First-principles data

Calculations on the gas-phase ion-pair formation e⁻ + Ni(MeCp)(OH) → Ni(MeCp)⁺ + OH⁻ + e⁻ with PBE0-D3(BJ)//ωB97X-D3(BJ) (remark: not checked against measurements; a ground state's spin is unsure) yield a thermochemical threshold at 0 K of 9.06 eV.
With B2GP-PLYP-D3(BJ)//ωB97X-D3(BJ), we obtain for the gas-phase dissociative ionization e⁻ + Sn(nBu)Cl3 → Sn(nBu)Cl2 + Cl⁺ + 2 e⁻ (remark: not checked against measurements) a thermochemical threshold at 0 K of 16.62 eV.
Calculations on gas-phase dissociative attachment (e + SnCl$_3$(OAc) → OAc⁻ + SnCl$_3$) with r2SCAN-D4//ωB97X-D3(BJ) (remark: not checked against measurements) yield a thermochemical threshold at 0 K of 0.38 eV.
With CCSD(T)//ωB97X-D3(BJ), we obtain for the gas-phase dissociative ionization e⁻ + Ga(O)Me → GaO⁺ + CH3 + 2 e⁻ (remark: not checked against measurements) a thermochemical threshold at 0 K of 13.01 eV.